DFT results

Ti_Hf defect near the interface between amorphous HfO<sub>2</sub> and the amorphous SiO<sub>2</sub> beneath it, 0.4 Å into the amorphous HfO2 from interface 2, at a site bonded to 7 O; HSE06 (remark: one site in one model); M<sub>tot</sub> (spin) for charge state -2: 2 Bohr magnetons; d(Ti–O), shortest bond of the Ti atom, q = -2: 2.037 angstrom; q<sub>IAO</sub>(Ti), charge state -2: 1.13 e; highest Hirshfeld atomic spin density, on Ti, q = -2: 1.60 Bohr magnetons
Ga dangling bond (back-bonds to two As and one O) near Al<sub>2</sub>O<sub>3</sub> on In<sub>0.5</sub>Ga<sub>0.5</sub>As(001) with a cation-terminated surface, 0.3 Å into the In0.5Ga0.5As from interface 2, the lower cation-terminated (001) face of In0.5Ga0.5As against Al2O3; HSE06 (remark: one site in one model; its depth differs with its charge); M<sub>tot</sub> (spin) for charge state -1: 0.00 Bohr magnetons; d(Ga–O), shortest bond of the Ga atom, q = -1: 1.917 angstrom; q<sub>IAO</sub>(Ga), charge state -1: 0.44 e
Mn substituting for S in free-standing monolayer 2H-WS<sub>2</sub>; HSE06 (remark: may be a broken-symmetry spin state; such sites, shapes and spins missed their lab check); N_↑ − N_↓ (q = 0): 3 Bohr magnetons; N_↑ − N_↓ (q = -1): 4 Bohr magnetons
one O2 molecule on free-standing pristine monolayer 1H-MoS2, in its physisorption well; RPBE-D3(0) on r2SCAN+rVV10 geometries; net spin magnetic moment μ<sub>s</sub>: 2 Bohr magnetons
near-interfacial H_i defect in an a-Al<sub>2</sub>O<sub>3</sub>/a-InGa<sub>3</sub>Zn<sub>2</sub>O<sub>8</sub> stack, 0.6 Å into the amorphous InGa3Zn2O8 from interface 1, bonded to 1 O at charge +1, bonded to 1 Zn at charge -1; HSE06 (remark: one site in one model); M<sub>tot</sub> (spin) for charge state -1: 0.00 Bohr magnetons; d(H–Zn), shortest bond of the H atom, q = -1: 1.685 angstrom; q<sub>IAO</sub>(H), charge state -1: -0.45 e
an O vacancy near the interface of amorphous ZrO2 on amorphous SiO2, 0.3 Å into the amorphous ZrO2 from interface 1, at a site bonded to 1 Si + 1 Zr; HSE06 (remark: one site in one model); M<sub>tot</sub> (spin) for charge state +1: 1 Bohr magnetons; minimum cross-vacancy Si-Zr distance, q = +1: 3.30 angstrom; highest Hirshfeld atomic spin density, on Si, q = +1: 0.51 Bohr magnetons
near-interface interstitial H atom in the Al<sub>2</sub>O<sub>3</sub>-on-Al<sub>0.25</sub>Ga<sub>0.75</sub>N(0001) stack, 2.4 Å into the amorphous Al2O3 from interface 1, the Ga face, (0001), of Al0.25Ga0.75N against Al2O3, bonded to 1 O at charge +1, bonded to 3 Al at charge -1; HSE06 (remark: one site in one model); M<sub>tot</sub> (spin) for charge state 0: 1 Bohr magnetons; q<sub>IAO</sub>(H), charge state 0: 0.07 e; highest Hirshfeld atomic spin density, on H, q = 0: 0.39 Bohr magnetons
interstitial H near the interface of amorphous ZrO2 on amorphous Al2O3, 2.8 Å into the amorphous ZrO2 from interface 1, bonded to 1 O at charge +1, bonded to 2 Zr at charge -1; HSE06 (remark: one site in one model; its depth differs with its charge); M<sub>tot</sub> (spin) for charge state +1: 0.00 Bohr magnetons; d(H–O), shortest bond of the H atom, q = +1: 0.968 angstrom; q<sub>IAO</sub>(H), charge state +1: 0.40 e